Computed values

1. Al₂ZnO₄ spinel, uniaxial strain ε = +2.25% along [111]: rigid-ion Morse (force field) total energy per atom referenced to zero strain 4.761 meV atom⁻¹, applied uniaxial stress (σ > 0 for tension) 7.315 GPa
2. Al₂PAs (R3m), -1.5% (0001) biaxial strain: PBEsol total energy per atom referenced to zero strain 5.449 meV atom⁻¹, mean in-plane normal stress in the tension-positive convention -2.691 GPa
3. ZrBeSi (P63/mmc), -1% biaxial strain in the (11-20) plane: LDA total energy per atom referenced to zero strain 3.013 meV atom⁻¹, mean in-plane normal stress in the tension-positive convention -3.566 GPa
4. ScAlN2 (P4/mmm), -1.6% biaxial strain in the (110) plane: PBE total energy per atom referenced to zero strain 7.588 meV atom⁻¹, mean in-plane normal stress in the tension-positive convention -7.548 GPa
5. Al₇Cu₃Ir₂Ru₂ (P4mm), biaxially strained by +2.4% in the (100) plane, cell otherwise fixed: PBE (remark: doubtful) total energy per atom referenced to zero strain 16.38 meV atom⁻¹
6. Zr2Ag (I4/mmm), +1% uniaxial strain along [100]: MACE-MPA-0 (machine-learned potential) total energy per atom referenced to zero strain 0.453 meV atom⁻¹, applied uniaxial stress (σ > 0 for tension) 0.684 GPa
7. Ge3Si (P3m1), +2.4% uniaxial strain along [1-100], other dimensions held: PBE total energy per atom referenced to zero strain 5.483 meV atom⁻¹, applied uniaxial stress (σ > 0 for tension) 3.191 GPa
8. Al₂Ti₄CN (P-3m1), +0.75% (0001) biaxial strain: PET-OMat-S (machine-learned potential) total energy per atom referenced to zero strain 1.461 meV atom⁻¹, mean in-plane normal stress in the tension-positive convention 2.246 GPa
9. C, ultrathin sheet, uniaxially strained in-plane by +2%, normal to a shortest lattice vector: GFN1-xTB (tight binding) total energy per atom referenced to zero strain 11.00 meV atom⁻¹, 2D uniaxial stress σ (positive in tension) 6.680 N/m
10. AlAuSe₂ (Pmn2₁), ε = +2.4% along [100], all other strain components zero: PET-OMat-S+D3(BJ) (machine-learned potential) total energy per atom referenced to zero strain 4.303 meV atom⁻¹, applied uniaxial stress (σ > 0 for tension) 2.451 GPa
11. Pb₅SSeTe₃ (I4mm), ε = +1.6% along [001], all other strain components zero: GFN1-xTB (tight binding) total energy per atom referenced to zero strain 1.822 meV atom⁻¹, applied uniaxial stress (σ > 0 for tension) 1.109 GPa
12. AlGaO₃ (R32), -1.2% (10-10) biaxial strain: PBE total energy per atom referenced to zero strain 3.639 meV atom⁻¹, mean in-plane normal stress in the tension-positive convention -4.946 GPa
13. MgAlCH (P4/mmm), uniaxial strain ε = +0.75% along [110]: SevenNet-0 (machine-learned potential) (remark: doubtful: it relaxed to a cell whose proportions differ from the given one's by over 8%) total energy per atom referenced to zero strain 0.479 meV atom⁻¹, applied uniaxial stress (σ > 0 for tension) 2.117 GPa
14. WMo2AlN4 (Cm), +0.75% biaxial strain in the (001) plane: MACE-MPA-0 (machine-learned potential) total energy per atom referenced to zero strain 0.887 meV atom⁻¹, mean in-plane normal stress in the tension-positive convention 1.639 GPa
15. Nb₅TaAsP₅ (Cm), +0.75% (010) biaxial strain: PBEsol total energy per atom referenced to zero strain 1.704 meV atom⁻¹, mean in-plane normal stress in the tension-positive convention 2.400 GPa
16. Co₆WTa (P4/mmm), -3.6% (001) biaxial strain: SevenNet-0 (machine-learned potential) total energy per atom referenced to zero strain 28.52 meV atom⁻¹, mean in-plane normal stress in the tension-positive convention -12.03 GPa